1. gas-phase dissociation GaMe2(NMe2) → GaMe(NMe2) + CH3: ωB97M-V//ωB97X-D3(BJ) (remark: not checked against measurements) bond dissociation energy D_0 3.30 eV
2. amorphous InGaZnO4 (cooled at 3 K/ps), Zn atom (neighbours O at 1.99, 2.01 and 2.01 Å; H at 1.65 Å; nearest metal Zn at 2.80 Å; 1.65 Å from the defect) at interstitial H (charge -1; as H on metal; nearest metals Zn at 1.7 Å, In at 2.0 Å, Ga at 2.4 Å, Zn at 3.0 Å and Ga at 3.1 Å): r2SCAN (remark: not checked against measurements; a learned potential made the glass; usually not the lowest form at this charge; without the cell's charged background, about 0.2 eV higher per unit of positive charge; with the core hole its sign may differ) initial-state ΔBE(Zn 1s) vs. the Zn mean in the defect-free film 0.12 eV, Zn 1s binding energy shift in the initial-state approximation, relative to the same atom without the defect -0.16 eV
3. slab of GaN with SiO₂-covered polar faces, Si atom (bonded to 4 O at 1.57 to 1.82 Å; 2.8 Å from the defect's centre; 4.0 Å into the amorphous SiO2 from the interface at the Ga face (0001) of GaN) at an O vacancy (charge +2; 3.6 Å into the amorphous SiO2 from the interface at the Ga face (0001) of GaN) in a stack: PBEsol ΔSCF on HSE06 geometries (remark: atoms' shifts narrowly missed their lab check; one small model of the interface; atoms move off their sites; the frozen core made Si's shifts 12% too large in test molecules) Si 2p CLS vs. mean BE inside defect-free a-SiO₂ 1.82 eV, initial-state contribution to the Si 2p core-level shift relative to the mean line position inside defect-free amorphous SiO₂ 1.99 eV, screening contribution to the Si 2p binding-energy shift with respect to the average inside the a-SiO₂ without the defect -0.17 eV
4. nitrogen substituting for oxygen in amorphous indium gallium oxide with In:Ga = 3:1, O site, originally CN = 3 with r(O–Ga) = 1.81, 1.99 Å and r(O–In) = 2.10 Å, EC − EF = 0, w.r.t. ½N₂ and ½O₂: HSE06 (relaxed in HSE06) (remark: a learned potential made the glass; not checked against measurements, and a related check on crystals missed; one site in one model) E_f (q = +1) 4.65 eV, E_f (q = 0) 4.65 eV
5. alpha-Co, Pd(Co) defect: PBEsol (remark: the same calculation in RPBE missed its lab check) relaxation volume 5.0 Å³, slope of the defect formation energy versus biaxial strain in the (001) plane (tensile positive) -115 meV/%, formation energy change per unit tensile strain under [100] uniaxial stress -34 meV/%
6. amorphous Al₂O₃ surface with an OH density of 7.2 nm⁻², reaction WCl5 → WCl4* + Cl*, surface cell area 1.11 nm², p = 10 Pa: transition-state theory on ωB97M-V//r2SCAN+rVV10 (remark: r2SCAN+rVV10 missed its lab check on sticking probabilities; a higher saddle may lie on the way; an unconfirmed saddle; includes a surface proton's move; one patch of a glass that a learned potential made; other bonds change too; the adsorbed molecule has a nearly broken bond; the slab has a lower form; with estimated vibrations) log10 of the rate constant from the adsorbed state in s⁻¹ at 250 °C 9.0
7. the aqueous reaction H3PO4 + SiF(OH)(OSiH3)2 → SiF(OH)(OSiH3)(OP(O)(OH)2) + SiH3(OH), undissociated molecules at 1 mol/L in pure water, no explicit solvent: DLPNO-CCSD(T)/CBS//B3LYP-D4 plus ωB97M-V/SMD solvation (remark: checked against only a few measurements) Gibbs free energy change for the reaction at 25 °C 16.3 kJ mol⁻¹
8. gas-phase reaction Si(OCH3)3(CH2CH2CH3) + Si(NH2)4 → Si(NH2)3(NHSi(OCH3)2(CH2CH2CH3)) + CH3OH, second reactant: a molecular model of an amino group; surface modeled: silicon nitride: PBE0-D3(BJ)//ωB97X-D3(BJ) (remark: not checked against measurements) enthalpy of activation at 298 K (singlet pathway, from separated reactants) 96.3 kJ mol⁻¹
9. bare (111) face of platinum, reaction MoOF4 → MoOF3* + F*, surface cell area 1.07 nm², p = 10 Pa: transition-state theory on rev-vdW-DF2//r2SCAN+rVV10 (remark: this method missed its lab check on sticking probabilities; its electronic state is in doubt; the product can fall back, so it assumes a further step that takes 1 s; the product is barely a minimum) log10(r_net / s⁻¹) per site at 150 °C, competing reactions neglected -18.6, log10(r_net / s⁻¹) per site at 250 °C, competing reactions neglected -17.3, log10(r_net / s⁻¹) per site at 350 °C, competing reactions neglected -16.4, log10(r_net / s⁻¹) per site at 450 °C, competing reactions neglected -15.8
10. Ge (Fd-3m) with P on 1.56% of the Ge sites (6.8×10²⁰ cm⁻³), periodic array of neutral dopants, at the undoped r2SCAN lattice: r2SCAN (remark: rough, as the carriers share unlike valleys) mean linear eigenstrain of the cell 0.061 %, doping-induced linear strain coefficient β (ε = βN) 0.89 Å³
11. one Rh atom on free-standing pristine graphene, at 4% biaxial tension: HSE06+rVV10 on r2SCAN+rVV10 geometries (remark: not checked against measurements) through-sheet diffusion barrier from where the atom lands 6.77 eV
12. elementary step CHCHCCHO* + O* → CHCHCCO* + OH* on Ru(101̄5): harmonic transition-state theory on r2SCAN+rVV10//rev-vdW-DF2 (remark: the same calculation in rev-vdW-DF2 missed its lab check on barriers) log10 of the forward reaction rate per site in s⁻¹ at unit coverages and 200 °C -5.9, log10 of the forward reaction rate per site in s⁻¹ at unit coverages and 300 °C -2.5, log10 of the forward reaction rate per site in s⁻¹ at unit coverages and 400 °C -0.1, log10 of the reverse rate constant in s⁻¹ at 300 °C, per site at unit coverages -0.6
13. the reaction AlFI2* → AlI2* + F* on Al/Rh-terminated RhAl(110): RPBE//rev-vdW-DF2 (remark: this method puts whole depositions too far uphill; a bond is so stretched that an adsorbate may be little more than its pieces; a pose with a barely broken bond is lower) ΔE of reaction with adsorbates at infinite separation 0.93 eV
14. non-crystalline In–Ga–Zn oxide with [In]:[Ga]:[Zn] = 10:1:1, In atom (bonded to 6 O at 2.09 to 2.29 Å), pristine, quenched model 1: LAK on r2SCAN geometries (remark: such values missed their lab check, which had only other elements; a learned potential made the glass) ¹¹⁵In quadrupolar coupling constant C_Q 218 MHz
15. GaMe3 adsorbed on a free monolayer of MoS2, coverage 0.72 per nm², intact: RPBE-D3//r2SCAN+rVV10 (remark: not checked against measurements) Ead (negative values indicate attraction to the surface) -0.54 eV
16. clean GaN(000-1)-2×2 with Ga adatoms, reaction N2H4(g) → N2H3* + H* (dissociative adsorption; N2H3 goes to the Ga adatom and H to the N rest atom) at an adatom and the nearest rest atom (bare Ga and bare N), 1.05 nm² cell: transition-state theory on HSE06-D3(BJ)//r2SCAN+rVV10 (remark: r2SCAN+rVV10 missed its lab check on barriers) common logarithm of the rate constant in s⁻¹ for the adsorbed reactant to cross the barrier at 700 °C 11.1, common logarithm of the rate constant in s⁻¹ for the adsorbed reactant to cross the barrier at 900 °C 11.4, common logarithm of the rate constant in s⁻¹ for the adsorbed reactant to cross the barrier at 1100 °C 11.7
17. Σ3 (111)[11̄0] symmetric tilt CSL boundary in CsCl-type NiAl with Al substituted by S, 1 solute atom per 0.57 nm²: PBEsol (remark: not checked against measurements) Rice-Wang change in cleavage work per impurity atom (negative when embrittling), impurity left in place on cleavage -1.65 eV
18. the gas-phase reaction Ti(OMe)3(OtBu) → Ti(OMe)2(OtBu) + OMe: a collision-limit estimate on ωB97M(2)//PBE0-D3(BJ) (remark: not checked against measurements) log10 of the upper limit to the high-pressure-limit rate constant (s⁻¹) at 200 °C -23.7, log10 of the upper limit to the high-pressure-limit rate constant (s⁻¹) at 300 °C -16.1, log10 of the upper limit to the high-pressure-limit rate constant (s⁻¹) at 400 °C -10.7
19. Pca2₁ HfO₂, (001) film, biaxial in-plane strain of +3%: r2SCAN+rVV10 (remark: not checked against measurements) orientationally averaged static dielectric constant, clamped cell 24.9, out-of-plane static dielectric constant at fixed strain 24.8, one third of the trace of the optical dielectric tensor 4.71, long-axis (a) static dielectric constant, strain-clamped 20.3, constant-strain static dielectric constant, b-axis component 29.7, ε33^S (static, polar axis c) 24.8
20. 2×1 reconstruction of the Si₀.₅Ge₀.₅ (100) surface terminated with one hydrogen per dimerized atom, reaction Ge2H6 → GeH2(GeH3)* + H* (opening one of the surface's Si-Ge bonds), lateral cell area: 1.22 nm²: r2SCAN+rVV10 (remark: this method missed its lab check on barriers; one random arrangement of the alloy) Ea from the adsorbed state 2.02 eV, transition-state level, with the zero of energy at the separated reactants 1.66 eV
21. the aqueous cleavage of the Si-O bond of SiF3-OSiH3 (a cluster model of SiO2) by NH3, 3 further explicit waters, etchant at 1 mol/L, an alternative to the lowest path found, associative path: DLPNO-CCSD(T)/CBS//B3LYP-D4 plus ωB97M-V/SMD solvation (remark: this method missed its lab check; rough, as a constrained structure stands in for a saddle) overall free-energy barrier ΔG‡ (25 °C, largest climb from the reactants or any earlier minimum) 74.0 kJ mol⁻¹
22. layered hexagonal phase of Ga₀.₇₅Sc₀.₂₅N with an yttrium cation fraction of 12.5%, constrained to stay flat, fully relaxed Ga₃₀Sc₁₂Y₆N₄₈ supercell, one special quasi-random structure: r2SCAN+rVV10 V/N_cation 24.56 Å³, unit-cell c/a ratio 1.324
23. the gas-phase ion-pair formation e⁻ + GaMe2F → GaMeF⁺ + CH3⁻ + e⁻: r2SCAN-D4//ωB97X-D3(BJ) (remark: not checked against measurements) thermochemical reaction threshold ΔE(0 K) 10.47 eV
24. metal–ferroelectric–metal stack (P4mm BaTiO₃ (001) film, NiAl (001) electrodes with Ni termination, short-circuited), 16 cation planes thick, ending in TiO2 below and BaO above, CsCl-type NiAl strained to fit the film, abrupt single-domain model, polarized toward the top interface, planes counted from the interface that the polarization points away from: r2SCAN+rVV10 (remark: not checked against measurements) out-of-plane polar cation–anion displacement δz in cation plane 7 0.14 Å, out-of-plane polar cation–anion displacement δz in cation plane 8 0.12 Å, out-of-plane polar cation–anion displacement δz in cation plane 9 0.14 Å, out-of-plane polar cation–anion displacement δz in cation plane 10 0.13 Å, out-of-plane polar cation–anion displacement δz in cation plane 11 0.14 Å, out-of-plane polar cation–anion displacement δz in cation plane 12 0.13 Å
25. dissociative electron attachment to gas-phase HfO₂ yielding O⁻ and HfO: r2SCAN-D4//ωB97X-D3(BJ) (remark: not checked against measurements) thermochemical reaction threshold ΔE(0 K) 4.52 eV
26. gas-phase reaction RuI3 + NH3 → RuI2(NH2) + HI: r2SCAN-D4//PBE0-D3(BJ) (remark: not checked against measurements) reaction enthalpy change, ΔH_rxn (298 K) 94.0 kJ mol⁻¹
27. β-Si₃N₄ in P6₃/m, (Al(Si) + C(N)) complex, charge q = 0, host site N (CN 3, d(N–Si) = 1.73 Å): r2SCAN QTAIM charge of a single N atom 3.7 Å away from the defect centre -2.32 e
28. dissociative attachment of a free electron to SiBr₃I (gas phase, products SiBr₃⁻ and I): ωB97M-V//ωB97X-D3(BJ) (remark: not checked against measurements) thermochemical reaction threshold ΔE(0 K) -0.27 eV
29. SiHBr* → SiH* + Br* on the Si-terminated tetragonal MoSi₂(112) surface: r2SCAN+rVV10//rev-vdW-DF2 (remark: the same calculation in rev-vdW-DF2 missed its lab check) reaction barrier measured from the adsorbed reactant 0.21 eV
30. Ge, B(Ge) defect, charge -1, defect conc. 1E20 cm-3, w/o free-carrier scattering: HSE06 (partly with r2SCAN force constants) + T-matrix and Boltzmann transport (remark: the same calculation in r2SCAN missed its lab check on dopants that give free carriers; from a small supercell, whose images affect the defect strongly) lattice thermal conductivity κL at 200 K 77.5 W/m·K, lattice thermal conductivity κL at 400 K 39.7 W/m·K, lattice thermal conductivity κL at 600 K 26.7 W/m·K
31. first-formed intermediate in the aqueous reaction of H₂F₃⁻ with the SiGe model cluster Si(GeH₃)(OH)₂-GeH₃ that breaks the silicon–germanium bond, 3 further explicit waters, etchant at 1 mol/L, associative path; at this point: adduct: B3LYP-D4/C-PCM distance between the central Si and the leaving Ge 2.395 Å, Si–F bond distance (new bond) 1.731 Å, bond angle between the newly attached and departing groups 93 degrees
32. Si, (As(Si) + Cᵢ) complex, charge 0, spin 1/2, about Cs symmetry, nucleus: Si with 4 Si at 2.35 to 2.36 Å, 5.38 Å from the atom with the most spin, mean of 2 alike: HSE06 (remark: sensitive to the k-mesh; the isotropic part lacks core polarization) smallest-magnitude principal value of the ²⁹Si hyperfine tensor -7.76 MHz, ²⁹Si A-tensor principal component of second-largest magnitude -8.05 MHz, ²⁹Si A-tensor eigenvalue of greatest magnitude -11.6 MHz